When a (11-20) slab of Ru2BiO6 (P-31m) (t_film = 10.4 Å) is calculated with BLYP, the computed Eg is 0.0 eV.

We ran DFT-PBEsol on the (110) surface of CrNiN2 (I-42d) (4.5 Å film) and found that its mean nearest-neighbour (NN) spacing is 1.760 Å, its height difference between the highest and lowest nuclei in the film is 3.232 Å and its minimum nearest-neighbour distance is 1.663 Å.

When the neutral Hf self-interstitial in hcp Hf (P6_3/mmc) (36-atom cell, chemical potentials of the pure elements) is calculated with DFT-PBEsol (remark: doubtful: two programs disagree under PBEsol), the energy of formation is 4.5 eV.

When a (100) slab of SnSi4C (Imm2) (t_film = 3.6 Å) is calculated with DFT-r2SCAN, the surface energy γ is 0.8 J/m^2.

We ran r²SCAN+D3(BJ) on WSTe (Imm2) and found that its computed Eg is 0.9 eV.

We ran DFT-r2SCAN on Si-site Al (next to 1 Ge, 4 Mo, 4 Si and 1 W) in W2MoGe3Si3 (Fmm2) (1 out of 12) and found that its mean density of states in a window of roughly ±0.4 eV centred on EF is 0.197 states/eV per atom.

We ran rev-vdW-DF2 on Ti2Mo2Ru (I4/mmm) and found that its mean density of states in a window of roughly ±0.2 eV centred on EF is 0.495 states/eV per atom.

We ran DFT-PBEsol on Sn2Ge3C (P3m1) and found that its computed Eg is 0.0 eV.

When a (311) slab of antifluorite Li2O (t_film = 5.5 Å) is calculated with r²SCAN+D3(BJ)-ATM, the E_vac − E_CBM is 1.2 eV.

We ran HSE12 on LaYCd6 (P4/mmm) and found that its computed Eg is 0.0 eV.

We ran SOGGA11 on Ba6Se3S2 (C2) and found that its enthalpy of formation is -1.8 eV per atom.

We ran DFT-PBEsol on Si-site Sn in Fe5Si (P-3m1) (1 out of 6) and found that its substitution energy E_sub is 2.1 eV.